{"formula": "amorphous InGaZnO4 of low density (5.24 g/cm³)", "case": "In atom (with a share of the trapped electrons; neighbours O at 2.08, 2.30, 2.40 and 2.42 Å; nearest metal Zn at 2.78 Å; 4.0 Å from the defect) at interstitial H (charge -1; as a hydroxyl; nearest metals Ga at 2.4 Å, Zn at 2.5 Å, Ga at 2.6 Å, Zn at 2.6 Å and Zn at 3.0 Å)", "xc": "LAK ΔSCF on r2SCAN geometries", "remark": "not checked against measurements; a learned potential made the glass; metals trap two of the electrons, and in HSE06 such forms are almost never as stable as charge +1; includes a lasting rearrangement of the glass; without the cell's charged background, about 0.2 eV higher per unit of positive charge", "core-level In 3d binding-energy shift (relative to its element's mean in the defect-free film) [eV]": -0.06}